Calculations on a (0001) slab of hexagonal close-packed iridium (20.0 Å film) with RPBE yield an electronic DOS in a window of about ±0.2 eV centered on the Fermi energy of 1.364 states/eV per atom. Calculations on a sheet of In2TeS with PBEsol (remark: doubtful: it includes the strain energy of another functional's geometry) yield a mixing enthalpy ΔH_mix with respect to InTe and InS in the same 2D structure of 17.84 meV atom⁻¹. When HfO2 (phase not stated) is measured, the electron affinity is 2.7 eV. Calculations on a (100) slab of HfO2 (hafnium oxide) (Pca2_1) (7.8 Å film) with rVV10 yield a conduction band minimum below the vacuum level of 3.4 eV. With PBE, we obtain for TaVC2 (P4/mmm) an electronic DOS in a window of about ±0.2 eV centered on the Fermi energy of 0.512 states/eV per atom and a mean magnitude of the group velocity on the Fermi surface of 5.136 10⁵ m/s. With GFN1-xTB (tight binding), we obtain for zincblende Si0.5Ge0.5 a highest Gamma-point phonon wavenumber of the calculated cell of 332.8 cm⁻¹ and a ΔE_mix vs. Fd-3m Ge and Fd-3m Si of -52.28 meV atom⁻¹. Calculations on HfMo2Nb2C5 (Imm2) with LDA (VWN) yield an electronic DOS in a window of about ±0.4 eV centered on the Fermi energy of 0.451 states/eV per atom. With HSE06, we obtain for a (100) slab of ordered NaCl0.2Br0.8 (I4/mmm) (8.4 Å film) a calculated lowest direct band-gap energy E_dir of 4.785 eV. Calculations on a neutral Se_i center in ZrTaSnSe6 (P3m1) (36-atom cell, from the pure elements) with vdW-DF-cx (remark: doubtful: it includes the strain energy of another functional's geometry) yield a defect formation enthalpy ΔHf of 2.3 eV. With vdW-DF2, we obtain for a neutral Pd vacancy in a sheet of PdS2 (24-atom cell) (remark: doubtful) a WF of 5.6 eV. Calculations on a (11-20) slab of Cu2InScO4 (P-3m1) (8.1 Å film) with r²SCAN+D3(BJ) yield a valence band maximum below the vacuum level of 4.3 eV. With PET-OMAD-S (machine-learned potential), we obtain for a (001) slab of WAl12 (Im-3) (11.3 Å film) a surface energy of 1.3 J/m². Calculations on a neutral O vacancy (site 3 of 3) in Sn3GeO8 (Cmmm) (24-atom cell) with r²SCAN yield a calculated largest eigenvalue gap in the neighborhood of the Fermi level of 1.485 eV and a calculated energy gap between occupied and unoccupied states of 1.485 eV.